DFT results

With r2SCAN+U, we obtain for Sr3NiGe2O8 (P-3m1, No. 164) a Curie Weiss temperature of -22 K. With r2SCAN, we obtain for ZrTi2Ga4 (I4/mmm, No. 139) an interband ε2 (3 eV) of 14 and an interband ε2 (5 eV) of 14. Calculations on ZrFe4As2 (P42/mnm) with r2SCAN yield a site moments (Zr) of -0.21 μB and a site moments (Fe) of 2.63 μB. With r2SCAN, we obtain for ZrRhAu2 (I4/mmm, No. 139) a nearest neighbours (Au–Au) of 2.76 Å and a nearest neighbours (Zr–Rh) of 2.76 Å. Calculations on Ti4Cr4Si7 (I4/mmm) with r2SCAN yield a mean Bader charge (Ti) of 1.33 e, a mean Bader charge (Cr) of 0.36 e and a mean Bader charge (Si) of -0.96 e. Calculations on MgCoRuSn (F-43m, No. 216) with r2SCAN yield a net magnetic moment of 0.00 μB/atom. With r2SCAN, we obtain for Pt5Zn4In (P4/mmm) a formation energy of -0.58 eV/atom. With r2SCAN+rVV10, we obtain for NiH3IO6·6H2O (Pc, No. 7) an electrons per atom (filled shells, Ni 3d) of 8.2, a band centre from the valence band top (filled shells, Ni 3d) of -1.08 eV, an electrons per atom (filled shells, H 1s) of 0.3, a band centre from the valence band top (filled shells, H 1s) of -7.68 eV, an electrons per atom (filled shells, I 5p) of 1.5 and a band centre from the valence band top (filled shells, I 5p) of -7.35 eV. Calculations on LiAgMnCl4 (Imma, No. 74) with r2SCAN+U yield a mean electron effective mass of 0.43 m_e. Calculations on orthorhombic Mn2B (Fddd) with r2SCAN yield a mean Bader charge (Mn) of 0.42 e and a mean Bader charge (B) of -0.83 e. With r2SCAN+rVV10, we obtain for Ba6S5F (C2/m, No. 12) a colour CIELAB (L*) of 36, a colour CIELAB (a*) of -2, a colour CIELAB (b*) of -10 and a colour CIELAB (C*) of 10. With r2SCAN, we obtain for TaVMn4 (F-43m, No. 216) a calculated band gap of 0.00 eV.